Q: What does HISS give for interstitial H near the Ge(110)/GeO$_2$ interface (d = 1.3 Å from interface 2 into a-GeO$_2$, bonding: 1 O (q = +1), 1 O (q = -1)) (remark: one site in one model; one charge is only metastable; the H stays a proton, with its electrons on the stack's own atoms; its depth differs with its charge; the same calculation in HSE06 missed its lab check)?
A: The Fermi energy relative to the Ge VBM at which charge states +1 and -1 are equally stable is 1.00 eV.